Simulation summary

crystal & case & theory & remark & segregation energy from a substitutional site in bulk W (negative if bound) (most stable site) [eV] \\
\hline
phosphorus at the Σ5 (210)[001] symmetric tilt grain boundary in bcc tungsten & one solute atom per 0.90 nm² & GGA-PBEsol & the same calculation in r2SCAN missed its lab check; may depend strongly on the coverage & -3.14 \\